| compound | symmetry | system | method | result |
|---|---|---|---|---|
| AlSi4C4N | Cmc21 | (170) surface | DFT (r2SCAN) | γ_surf 2.67 J m-2 |
| Pb2In8Tl | I4/mmm | - | DFT (r2SCAN) | volumetric mass density 8.37 g/cm^3; cohesive energy (E_coh) 2.43 eV atom⁻¹; electronic density of states at the Fermi level N(E_F) 0.50 per eV per atom |
| Sn21Au2Ba4 | Fmm2 | - | DFT (r2SCAN) | volumetric mass density 6.38 g/cm^3; cohesive energy (E_coh) 3.40 eV atom⁻¹; electronic density of states at the Fermi level N(E_F) 0.354 per eV per atom |
| Mn3Fe5O12 | R-3 | - | r²SCAN+U | bulk modulus B 185 GPa |
| SnSr10CsSb9 | Iba2 | - | r²SCAN+rVV10 | net magnetization 0.00 μB/atom |
| Mn2LuPbTe8 | Amm2 | - | r²SCAN+rVV10 | bulk modulus B 30 GPa |
| AuCu8Ag3O6 | P-1 | - | r²SCAN+U | shear modulus G 8 GPa; modulus of elasticity in tension 24 GPa |
| Zn4Sb2Te3 | P-4 | - | r²SCAN+rVV10 | volumetric mass density 5.53 g/cm^3; cohesive energy (E_coh) 2.54 eV atom⁻¹ |
| SnHg2Ag3CsAs4Te2Se10 | C2 | temperature: 300 | r²SCAN+rVV10 | maximum directional lattice thermal conductivity at 300 K from the Boltzmann transport equation with r2SCAN 0.30 W/m·K; r2SCAN-BTE orientationally averaged lattice thermal conductivity at 300 K in the isotopically pure limit 0.26 W/m·K; four-phonon contribution to the total scattering rate of heat-carrying phonons at 300 K (BTE, r2SCAN) 22.0 %; MFP below which phonons contribute 50% of κ_lat at 300 K (r²SCAN, BTE) 8.1 nm; BTE-calculated LTC along the a axis at 300 K using r2SCAN 0.26 W/m·K; phonon thermal conductivity along b at 300 K from r²SCAN Boltzmann transport calculations 0.23 W/m·K |
| half-Heusler BiNiLu | - | gap: HSE06, wavelength: 365, period: 100, width: 30, height: 150 | Meep, on r²SCAN with the gap of HSE06 | WGP ER (λ = 365 nm) 32.6 dB; WGP transmittance at 365 nm 64 % |
| SnFeW | F-43m | - | DFT (r2SCAN) | electronic part of the relative permittivity at the r²SCAN level 28.20 |
| KSbO3 | Cmcm | - | DFT (r2SCAN) | formation energy from the elements -1.74 eV atom⁻¹ |
| ZrHfO (110) | Cmmm | - | DFT (r2SCAN) | γ_surf 1.69 J m-2 |
| MnTe | F-43m | - | Boltzmann equation in r²SCAN+rVV10 | coherence fraction κ_C/(κ_P + κ_C) at 300 K from r2SCAN BTE calculations 0.97 %; average relative linewidth ⟨Γ/ω⟩ at 300 K from the r2SCAN phonon Boltzmann equation 1.37 % |
| Ba3Ti3O12B2 (10-11) | P31m | - | DFT (r2SCAN) | γ_surf 1.07 J m-2 |
| MgBa2O3 | C2/c | - | DFT (r2SCAN) | BTE-calculated LTC along the a axis at 300 K using r2SCAN 2.20 W/m·K; phonon thermal conductivity along b at 300 K from r²SCAN Boltzmann transport calculations 1.79 W/m·K; c-axis κ_lat at 300 K from first-principles Boltzmann transport (r²SCAN) 2.18 W/m·K; MFP below which phonons contribute 50% of κ_lat at 300 K (r²SCAN, BTE) 27.0 nm; r2SCAN-BTE orientationally averaged lattice thermal conductivity at 300 K in the isotopically pure limit 2.06 W/m·K; four-phonon contribution to the total scattering rate of heat-carrying phonons at 300 K (BTE, r2SCAN) 9.6 % |